crystal; symmetry; system; measured; theory; remark; result
Hf2Zr2Se7Te; Cm; -; -; rVV10; -; V/N 26.7 Å3/atom
monoclinic C5H4O3; P21/c, No. 14; pressurized to 6 GPa; -; HSE06+D3; -; "longest C–X distance (X = first-shell neighbor) 1.439 angstrom; relative volume variation -20.15 %"
tetragonal InSbSe2; P4/mmm, No. 123; -; -; MACE-MPA-0 (machine-learned potential); without LO-TO splitting; top zone-centre optical mode 115 cm⁻¹
orthorhombic-II HfO2; -; [010] axis strained uniaxially by -1%; unstrained HfO2 (phase not stated): refractive index = 1.95 (infrared); PBEsol; -; "absorption edge at α = 10 μm⁻¹ 5.145 eV; reflectance (589 nm) 18.04 %; refractive index at 589 nm 2.477; extinction coefficient at 589 nm 0.000; refractive index at 193 nm 3.312; extinction coefficient at 193 nm 0.980"
tetragonal Pb2Mg2SSe3; P4mm, No. 99; -; -; HSE06; -; theoretical smallest valence-to-conduction band gap at the same k-point 1.450 eV
CoNiW2P4; P-3m1; at 4.5 GPa; -; LDA; -; near-Fermi-level density of states (DOS, window half-width ≈ 0.2 eV) 0.301 states/eV per atom
rhombohedral Cd2In2O5; R3m, No. 160; -; -; r2SCAN; -; direction-averaged hole mass mh (harmonic mean) 2.027 m0
B2 RhAl; -; -; -; PBEsol+DMFT; -; "largest persistent d-electron local moment in the paramagnet 0.050 μ_B; maximum equal-time d-shell moment 1.120 μ_B; quasiparticle mass renormalization 1.075"
RbAlBiH; R3m; -; -; PBEsol; -; "elastic tensor component C33 38.13 GPa; elastic tensor component C44 11.70 GPa; Poisson's ratio (Hill) 0.247; polycrystalline longitudinal sound velocity 3.043 km s⁻¹; polycrystalline shear wave velocity 1.763 km s⁻¹; Debye temperature from elastic constants 191.1 K"
cubic Ba2SrRhSe6; Fm-3m, No. 225; -; -; PET-OMat-S (machine-learned potential); without LO-TO splitting; top zone-centre optical mode 235 cm⁻¹
Ta2WVS8; Imm2; at 1.5 GPa; -; r2SCAN+D3(BJ); -; V/N 18.0 Å3/atom
tetragonal Cr4BC; P4/mbm, No. 127; -; -; HSE12s; -; V/N 8.7 Å3/atom
CuAl4Sb4Te; Cm; -; -; PBEsol; -; formation enthalpy -0.07 eV atom⁻¹
Ga2AlB2N5; R3m; at 3 GPa; -; PBEsol; -; theoretical bandgap 2.70 eV
monoclinic RbCaVI2Cl4; C2, No. 5; collinear AFM, moments changing sign from one (010) plane to the next; -; PBEsol; -; "crystal density 3.180 g cm⁻³; average nearest-neighbor distance ⟨dNN⟩ 2.589 angstrom"
trigonal SnTe2; P-3m1, No. 164; -; -; PBEsol; -; "near-Fermi-level density of states (DOS, window half-width ≈ 0.2 eV) 0.538 states/eV per atom; mean magnitude of the group velocity on the Fermi surface 9.369 10⁵ m/s"